Calculated properties

Calculations on Ba2SmInSe5 in Cmc21 with DFT (PBE) yield a formation energy of -1.65 eV/atom.
In the lab, NiS (R3m) shows a formation enthalpy of -82 kJ/mol (millerite, 298.15 K). Calculations on millerite (nickel monosulfide) with DFT (PBEsol) yield a formation energy of -0.46 eV/atom.
Calculations on Cr5Ge3 in I4/mcm with r2SCANh yield a formation energy of -0.04 eV/atom.
Experiment gives FeCO3 (R-3c) a formation enthalpy of -741 kJ/mol (298 K). Calculations on siderite (ferrous carbonate) with vdW-DF2 yield a formation energy of -1.37 eV/atom.
With hybrid DFT (HSE06), we obtain for chalcopyrite copper aluminium diselenide a formation energy of -0.81 eV/atom.
As measured, NiSe2 (Pa-3) has a formation enthalpy of -108.78 kJ/mol. Calculations on cubic nickel diselenide with revPBE yield a formation energy of -0.14 eV/atom.
Experiment gives HfSi (Pnma) a formation enthalpy of -34 kcal/mol, or -0.737 eV/atom (298 K, listed as formation energy). With r2SCANh, we obtain for FeB-type HfSi in Pnma a formation energy of -0.88 eV/atom.
Calculations on KYbSiS4 in P21 with DFT (PBEsol) yield a formation energy of -1.29 eV/atom.
When YbAs (Fm-3m) is measured, the formation enthalpy is -61.8 kcal/mol (NaCl structure). With vdW-DF3-opt2, we obtain for NaCl-type ytterbium monoarsenide a formation energy of -1.20 eV/atom.
With SCAN, we obtain for CsCl-type LaAg in Pm-3m a formation energy of -0.31 eV/atom.
Experiment gives CdF2 (Fm-3m) a formation enthalpy of -700.4 kJ/mol (C1 (fluorite), 298.15 K). With r2SCANh, we obtain for fluorite cadmium(II) fluoride in Fm-3m a formation energy of -2.53 eV/atom.
Experimentally, CsIO3 (cubic, Pm-3m) has a formation enthalpy of -547 kJ/mol, or -1.13 eV/atom. Calculations on CsIO3 in R3m with HSEsol yield a formation energy of -0.94 eV/atom.